DFT results

## B/P co-doped amorphous silica (3 B and 2 P per 14 Si, Si28B6P4O75 supercell), reaction B-O + HBr → B-Br + H-O of one molecule with one B-O bond, at one 1.35 Å bond picked for a low product, with the attacked B bonded to 3 O, and the leaving O to 1 B and 1 Si at an angle of 134° to the bond
r²SCAN on r²SCAN+rVV10 geometries results
remark: the same calculation in r2SCAN+rVV10 missed its lab check on reaction energies; the glass is a bond-switching model; the attacked bond doesn't fully break
ΔrE relative to the infinitely separated molecule and glass, negative if exoergic: 0.03 eV

## the reaction Ni(CH2CHCH2)2* + H* → Ni(CH2CHCH2)* + CH3CHCH2* on Ni/Si-terminated NiSi(010) (axes b < a < c)
rev-vdW-DF2 results
remark: this method puts whole depositions too far uphill
reaction energy at infinite separation of the adsorbed species: -1.32 eV

## amorphous GeSe, reaction Ge-Ge + H2S → Ge-SH + H-Ge of one molecule with one Ge-Ge bond, mean over 3 typical bonds
r²SCAN+rVV10 results
remark: this method missed its lab check on reaction energies; a learned potential made the glass; many such bonds gave no path; at some sites the attacked bond doesn't fully break; at some sites it includes a lasting rearrangement of the glass
ΔrE relative to the infinitely separated molecule and glass, negative if exoergic: 0.79 eV

## clean Si(001)-(2×1) surface, reaction GeH3SiH3(g) → GeH2SiH3* + H* (dissociative adsorption) at facing atoms of two dimer rows (bare Si and bare Si), 2.36 nm² cell
RPBE//r²SCAN+rVV10 results
remark: not checked against measurements; a state with two lone dangling bonds may have a lower, spin-polarized form
relative energy of the product (non-interacting reactants taken as zero): -1.38 eV

## Mo(NH)I* → MoI* + NH* on the Mo/N-terminated β-Mo2N(001) surface
r²SCAN+rVV10//rev-vdW-DF2 results
remark: this method puts whole depositions too far uphill; the program warned about an electronic state
reaction energy at infinite separation of the adsorbed species: 0.59 eV

## reaction N2O* → N2* + O* on Ru(0001) precovered with 1.3 DMBD per nm², 1.59 nm² cell, dmbd: 2,3-dimethylbutadiene
RPBE//rev-vdW-DF2 results
remark: not checked against measurements
reaction energy at infinite separation of the adsorbed species: -3.05 eV

## amorphous InGaZnO4, reaction Ga-O + NH3 → Ga-NH2 + H-O of one molecule with one Ga-O bond, at one 2 Å bond picked for a low transition state, with the attacked Ga bonded to 5 O, and the leaving O to 2 Ga and 2 In at angles of 93°, 100° and 121° to the bond
rev-vdW-DF2 on r²SCAN+rVV10 geometries results
remark: the same calculation in r2SCAN+rVV10 missed its lab check on reaction energies; a learned potential made the glass; other bonds change too; the search is unsure in glasses with a metal; the attacked bond doesn't fully break
ΔrE relative to the infinitely separated molecule and glass, negative if exoergic: 0.39 eV

## surface reaction CH2CHCO(ads) + O(ads) → CHCHCO(ads) + OH(ads) on Ni(111)
r²SCAN+rVV10//rev-vdW-DF2 results
remark: not checked against measurements
reaction energy at infinite separation of the adsorbed species: -0.16 eV

## H-saturated 4H-SiC(000-1), where each top C atom holds one H, etch step (*Si)2CH2 → the surface without it + CH2(g) (CH2 leaving; once the site has reacted with 1 H2), 0.98 nm² cell
RPBE//r²SCAN+rVV10 results
remark: r2SCAN+rVV10 missed its lab check on desorption; on the hexagonally stacked one of this polytype's two terraces
reaction energy with the separated products as the final state: 3.80 eV

## (111) face of β-PbF2, ligand transfer F* + Si(CH3)4 → CH3* + SiF(CH3)3, which hands CH3 to a top Pb atom (originally bonded to 7 F), 1.35 nm² cell
RPBE//r²SCAN+rVV10 results
remark: not checked against measurements; a surface atom is also pulled from its site; may include a rearrangement of the surface
reaction energy from the separated reactants to the separated products: 1.02 eV
energy of reaction from the isolated reactants to the adsorbed products, without desorption: 1.08 eV
desorption energy of the gaseous reaction product: -0.06 eV

## reaction Ru(C6H6)(chd)* → Ru(cyclo[CCHCHCHCHCH])(chd)* + H* on Al/Ru-terminated RuAl(110), chd: 1,3-cyclohexadiene
RPBE//rev-vdW-DF2 results
remark: this method puts whole depositions too far uphill; an adsorbate's ring lies on the surface, and has nearly left its metal
reaction energy at infinite separation of the adsorbed species: -1.54 eV

## SiIN(C(CH3)(NCH3))(CH3)* → Me-amd* + SiI* on the Co/Si-terminated CoSi2(110) surface, Me-amd: N,N'-dimethylacetamidinate
RPBE//rev-vdW-DF2 results
remark: not checked against measurements
reaction energy at infinite separation of the adsorbed species: -1.01 eV

## bare α-Al2O3(0001), reaction SiH2(NHtBu)2 → SiH2(NHtBu)* + NHtBu* (dissociative adsorption), 1.37 nm² cell
HSE06-D3(BJ)//r²SCAN+rVV10 results
remark: not checked against measurements
E_product − E_separated reactants at the lowest-energy site found: -3.25 eV

## CH3Br* → CH3* + Br* on Si-terminated HfSi(210) (b < c < a)
optB88-vdW//rev-vdW-DF2 results
remark: not checked against measurements
reaction energy at infinite separation of the adsorbed species: -1.22 eV

## oxygen loss from adsorbed MoOBr (MoOBr* → MoBr* + O*) on the Mo/Si-terminated (110) slab of tetragonal MoSi2
r²SCAN+rVV10//rev-vdW-DF2 results
remark: this method puts whole depositions too far uphill
reaction energy at infinite separation of the adsorbed species: 0.83 eV

## clean (110) surface of AlAs, reaction GaCl3(g) → GaCl2* + Cl* (dissociative adsorption; GaCl2 goes to the As atom and Cl to the Al atom) at two bonded surface atoms (bare Al and bare As), 1.36 nm² cell
HSE06-D3(BJ)//r²SCAN+rVV10 results
remark: not checked against measurements; other bonds change too
relative energy of the product (non-interacting reactants taken as zero): -2.49 eV